DFT results

InGaZnO4 (space group P2/m), Al on Ga's site next to Zn on Ga's site, Ga and Zn ordered in rows, charge -1 by DFT-r2SCAN (remark: such values missed their lab check, which had only other elements) => initial-state Zn 2p core-level binding energy shift relative to the pristine crystal for an atom 1.5 Å from the defect center -0.52 eV, initial-state Zn 2p core-level binding energy shift relative to the pristine crystal, averaged over 2 atoms at 2.8 Å from the defect center (lower value of 2 inequivalent site types at that distance) -0.53 eV, average initial-state Zn 2p core-level shift (CLS, binding-energy scale) from pristine bulk for 2 atoms in the shell 2.8 Å from the defect center, higher in value of the shell's 2 environments -0.34 eV, initial-state Ga 2p core-level binding-energy shift relative to the perfect crystal, averaged over 2 atoms 3.6 Å from the defect center -0.33 eV
wurtzite ZnO (space group P63mc), N on O's site next to interstitial Li, charge 0 by DFT-r2SCAN (remark: such values missed their lab check, which had only other elements) => initial-state Zn 2p core-level binding-energy shift relative to the perfect crystal, averaged over 3 atoms 2.0 Å from the defect center 0.09 eV, initial-state Zn 2p core-level binding energy shift relative to the pristine crystal for an atom 2.9 Å from the defect center -0.18 eV, initial-state Zn 2p core-level binding-energy shift relative to the perfect crystal, averaged over 3 atoms 3.1 Å from the defect center 0.37 eV, initial-state Zn 2p core-level binding energy shift relative to the pristine crystal for an atom 3.7 Å from the defect center -0.03 eV